Simulation summary

With PBEsol, we obtain for As incorporated on the Sb sublattice (As(Sb)) in Nb₅Ge₂Sb in Fmmm (1 in 4) a DOS near EF (about ±0.4 eV) of 0.563 states/eV per atom.